[r2SCAN with spin–orbit coupling] Ca2MnN2 in C2/m: m_orb(Mn) for M ∥ [−0.07 0 1] = 0.005 μB
[r2SCAN with spin–orbit coupling] Rh2PtIn in I-4m2: magnetic anisotropy constant K = -7.16 MJ/m³, magnetic anisotropy energy (MAE) = -1.4 meV per magnetic atom
[r2SCAN+rVV10] Au(001) on HfN(001) (rock salt structure) (remark: the work of adhesion missed its lab check): Young's contact angle = 23 deg
[r2SCAN+U shifted to the HSE06 gap] triclinic V4(P4O13)(PO4)(P2O7) in P-1: direct contribution to the absorption coefficient at 589 nm = 8.8 per μm
[r2SCAN] tetragonal CrMn3 in P4/mmm: Curie–Weiss temperature = -2600 K
[r2SCAN with spin–orbit coupling] orthorhombic Zr2FeSi2 in Immm: orbital contribution to the Fe magnetic moment with spins oriented along the c axis = 0.069 μB, m_orb(Fe) for M ∥ [0.42 1 0] = 0.074 μB
[r2SCAN with spin–orbit coupling] rhombohedral SnSb2Te4 in R-3m, hole transport (remark: The undoped crystal's own electrons and holes change the coefficient by 10 μV/K or more up to 10¹⁸ per cm³ at 300 K, up to 10¹⁹ at 600 K and up to 10²⁰ at 900 K, and the second set's often at heavier doping and lower temperature too. Those values hang on the gap, and on giving electrons and holes the same relaxation time. r2SCAN usually makes a gap too narrow. HSE06 gives these bands a gap of 0.12 eV): Seebeck coefficient S at T = 600 K and doping concentration 1e+18 cm⁻³ = 119 uV/K, Seebeck coefficient S at T = 600 K and doping concentration 1e+19 cm⁻³ = 242 uV/K, Seebeck coefficient S at T = 600 K and doping concentration 1e+20 cm⁻³ = 197 uV/K, Seebeck coefficient S at T = 600 K and doping concentration 1e+21 cm⁻³ = 67 uV/K
[r2SCAN] orthorhombic Mg2RhIrO8 in Cmmm: rms atomic displacement of magnesium per Cartesian direction at 0 K = 0.050 Å, rms atomic displacement of rhodium per Cartesian direction at 0 K = 0.030 Å, rms atomic displacement of iridium per Cartesian direction at 0 K = 0.025 Å, rms atomic displacement of oxygen per Cartesian direction at 0 K = 0.054 Å
[r2SCAN with spin–orbit coupling] tetragonal ScFe4P2 in P42/mnm: magnetic anisotropy constant K = 0.84 MJ/m³, magnetic anisotropy energy (MAE) = 0.12 meV per magnetic atom, anisotropy field = 1.7 T, κ (magnetic hardness) = 0.81, theoretical maximum energy product = 320 kJ/m³
[r2SCAN] monoclinic Ag2HgHF6 in Pc: volume per atom = 14.6 Å³ per atom
[r2SCAN] monoclinic La2Pd6AuB in C2/m: magnitude of e²qQ/h at the Au site = 525 MHz, highest ν_NQR(Au) = 264 MHz
[r2SCAN+rVV10] monoclinic Ba6AgBi2I3 in C2/m: distance to the convex hull = 41 meV/atom, E_coh = 3.49 eV atom⁻¹, electronic DOS g(E_F) = 0.35 per eV per atom, unenhanced Sommerfeld coefficient γ = 9.8 mJ/(mol K²), D_calc = 5.38 g/cm³, spin-orbit-corrected formation energy per atom = -1.319 eV atom⁻¹
[r2SCAN+rVV10 and r2SCAN] triclinic AgCN4H4 in P-1: polaron effective mass m*_p (electron) = 5.1 m_0
[r2SCAN] tetragonal GeP in I4mm: daylight transmission at 10 nm thickness = 25 %
[r2SCAN] orthorhombic Ca3Pt4Ge4 in Immm: electric field gradient (EFG) V_zz at platinum nuclei = -18.7 ×10²¹ V/m², Pt quadrupolar asymmetry parameter η_Q = 0.46
[r2SCAN] V4MnIr5 in P4/mmm: free-carrier plasma frequency = 4.70 eV, Fermi velocity v_F (rms) = 3.97 ×10⁵ m/s, ρ_0 × λ = 9.53 ×10⁻¹⁶ Ω m², minimum plasma frequency = 3.82 eV, maximum plasma energy ħω_p = 5.09 eV, electrical resistivity times electron mean free path (ρ·λ) for transport along the best axis = 8.16 ×10⁻¹⁶ Ω m²
[r2SCAN] tetragonal Sc2Co2Cu in P4/mbm: K/μ = 3.15
[r2SCAN] LaAuGe in P63mc: electric field gradient (EFG) V_zz at gold nuclei = 43.0 ×10²¹ V/m², Au quadrupolar asymmetry parameter η_Q = 0.00
[r2SCAN with HSE06 band edges] In2(CN2)3 in R-3c, Cr on In's site, in equilibrium with the phases into which the crystal would decompose (remark: further charges may be stable): defect formation energy at the valence band maximum (q = +1) = -0.03 eV, defect formation energy at the valence band maximum (q = 0) = 0.57 eV
[r2SCAN with spin–orbit coupling] orthorhombic FeCo2Pt6 in Fmmm: magnetic anisotropy constant K = 2.76 MJ/m³, magnetic anisotropy energy (MAE) = 0.73 meV per magnetic atom, anisotropy field = 8.2 T, κ (magnetic hardness) = 2.21, theoretical maximum energy product = 141 kJ/m³
[r2SCAN+rVV10 shifted to the HSE06 gap] rhombohedral RbInBiH in R3m: optical absorption edge at 10 μm⁻¹ (direct transitions only) = 1.87 eV
[r2SCAN] orthorhombic HoPtAl in Pnma: electric field gradient (EFG) V_zz at platinum nuclei = 33.5 ×10²¹ V/m², Pt quadrupolar asymmetry parameter η_Q = 0.51
[r2SCAN with HSE06 band edges] scheelite LuNbO4 in I41/a, W on Nb's site, in the growth that favours it most (remark: further charges may be stable): E_form (E_F at midgap) = -0.84 eV
[r2SCAN with HSE06 band edges] monoclinic Bi2O2(SO4) in C2/c, Bi self-interstitial: (+/−) defect level below the bottom of the conduction band = 0.97 eV
[r2SCAN with spin–orbit coupling] tetragonal BaCrSe2 in P4/nmm: magnetic anisotropy constant K = -0.053 MJ/m³, magnetic anisotropy energy (MAE) = -0.036 meV per magnetic atom
[r2SCAN+rVV10] LiGaO2 (100) with an Au (111) overlayer (remark: this method failed a lab check: a work of adhesion's change between two substrates): work of separation = 0.65 J m⁻², adhesion work (no more than twice the surface energy of the metal) = 0.65 J m⁻², Young's contact angle = 118 deg
[HSE06 with spin–orbit coupling] orthorhombic Sr2GeSe2S2 in Ama2, n-type carriers: Seebeck coefficient S at room temperature and doping concentration 1e+21 cm⁻³ = -17 uV/K
[r2SCAN+rVV10] monoclinic CsPbNpTe3 in P21/m: distance to the convex hull = 67 meV/atom
[r2SCAN with spin–orbit coupling] Re2SbO6 in C2/c (remark: The undoped crystal's own electrons and holes change the coefficient by 10 μV/K or more up to 10²¹ per cm³ at 300 K, up to 10²¹ at 600 K and up to 10²¹ at 900 K, and the second set's often at heavier doping and lower temperature too. Those values, of which some even have their sign reversed, hang on the overlap, and on giving electrons and holes the same relaxation time. r2SCAN can close a real gap. HSE06 gives these bands no gap): Seebeck coefficient S of the undoped material at room temperature along the principal axis of lowest conductivity = -1 uV/K, Seebeck coefficient S of the undoped material at 600 K along the principal axis of lowest conductivity = 3 uV/K, Seebeck coefficient S of the undoped material at 900 K along the principal axis of lowest conductivity = 7 uV/K
[r2SCAN+rVV10] I41md TaP(001) on P21/c Ba3As14(010): dipole-induced potential shift at the interface = -0.61 eV
[r2SCAN] tetragonal Ca8Pd5Au in I-4: electric field gradient (EFG) V_zz at gold nuclei = -9.07 ×10²¹ V/m², Au quadrupolar asymmetry parameter η_Q = 0.00, magnitude of e²qQ/h at the Au site = 120 MHz, highest ν_NQR(Au) = 60.0 MHz
[r2SCAN with HSE06 band edges] rhombohedral In6MoO12 in R-3, In self-interstitial, growth conditions giving the lowest defect formation energy (remark: further charges may be stable): E_form (E_F at midgap) = 0.11 eV